Computed values

compound  space group  method  remark  top zone-centre optical mode [cm^-1]
Zn₅Se₂Te₃  I4̄m2  RPBE  without LO-TO splitting  214
YScN₂  I4₁/amd  PET-OMat-S+D3(BJ) (machine-learned potential)  without LO-TO splitting  487